Computed values

InGaZnO4 (amorphous, quench rate = 270 K/ps), O atom (bonded to 1 In, 1 Ga and 1 Zn at 1.82 to 2.10 Å), defect-free, quenched sample 2 | HSE06 on r2SCAN geometries (remark: such values missed their lab check; a learned potential made the glass) | ¹⁷O C_Q 5.97 MHz